* LiK2BiCl6 (space group R3): WC enthalpy of formation -1.72 eV atom⁻¹
* Al3PAs2 (space group I-4m2, tetragonal), +1.6% biaxial strain in the (110) plane, other dimensions held: HSE06 computed Eg^dir 2.544 eV, energy relative to the unstrained structure 6.178 meV/atom, mean in-plane stress σ∥ (positive = tensile) 2.757 GPa
* SrFe2SiP (space group I4mm, tetragonal): PBEsol+DMFT largest screened d-shell local moment in the paramagnetic phase 0.282 Bohr magnetons, maximum equal-time d-shell moment 1.688 Bohr magnetons, m*/m_band 1.398
* Ti2NbCoIr2Al6 (space group Amm2): r²SCAN computed band gap Eg 0.00 eV